| Compound | Symmetry | Case | Functional | Remark | Average Poisson strain [%] |
|---|---|---|---|---|---|
| tetragonal MnKF$_{3}$ | I4/mcm | +3% uniaxial strain parallel to [001] | DFT-PBEsol | not the ground state | -1.028 |
| rhombohedral In$_{2}$AgF$_{7}$ | R$\bar{3}$m | -2.25% uniaxial strain parallel to [0001] | DFT-HSE06 | - | 0.535 |
| rhombohedral Al$_{5}$Ga$_{2}$P$_{7}$ | R3m | +1% uniaxial strain parallel to [11$\bar{2}$0] | DFT-HSE06 | - | -0.275 |
| URuGa | P-62m | +2.25% uniaxial strain along [0001] | DFT-PBEsol | - | -1.045 |
| cristobalite-type GeO$_{2}$ | P4$_{1}$2$_{1}$2 | -0.8% uniaxial strain parallel to [110] | DFT-PBEsol | - | 0.167 |
| trigonal GaLaN$_{2}$ | P3$_{1}$21 | -1.2% uniaxial strain parallel to [0001] | DFT-HSE06 | - | 0.305 |
| LaNiO3 | R-3c | +2.4% uniaxial strain along [1-100] | DFT-r2SCAN | - | -0.818 |
| MgZr2Mo | P4/mmm | +2.25% uniaxial strain along [001] | DFT-r2SCAN | - | -0.547 |